Calculated properties

non-crystalline InGaZnO4 formed by cooling at 3 kelvin per picosecond, O atom (bonded to 3 In and 1 Zn; 2.95 Å from the defect) at interstitial H (charge -1; as a hydroxyl; nearest metals Zn at 2.5 Å, Ga at 2.7 Å, Ga at 2.8 Å, Zn at 2.8 Å and In at 2.9 Å) / r²SCAN (remark: such values missed their lab check; a learned potential made the glass; metals trap two of the electrons, and in HSE06 such forms are almost never as stable as charge +1; the sign means little, as η is near 1) / ¹⁷O quadrupolar coupling constant C_Q 1.39 MHz / quadrupolar asymmetry 1